Calculated properties

BaBi2Ga2 (#139); r²SCAN+rVV10; D(EF) 0.30 per eV per atom
AgCa3Sn (#63); DFT-r2SCAN; D(EF) 0.39 per eV per atom
PdSnTe (#29); DFT-r2SCAN; D(EF) 0.17 per eV per atom
Ga2Mg2Pd3 (#12); DFT-r2SCAN; D(EF) 0.28 per eV per atom
Co3Ti2 (#139); DFT-r2SCAN; D(EF) 0.59 per eV per atom
Cr5CuRh6 (#71); DFT-r2SCAN; D(EF) 0.85 per eV per atom
CrCuRhSe4 (#74); DFT-r2SCAN; D(EF) 0.42 per eV per atom
AuPt2Zn7 (#156); DFT-r2SCAN; D(EF) 0.28 per eV per atom
Sc2AsP (P4/mmm); DFT-r2SCAN; D(EF) 0.11 per eV per atom
AgO4Y2 (#139); DFT-r2SCAN; D(EF) 0.074 per eV per atom
Au3Ba2Ge4Pt (#115); DFT-r2SCAN; D(EF) 0.49 per eV per atom
Ba6Pd3Rh (#14); DFT-r2SCAN; D(EF) 0.60 per eV per atom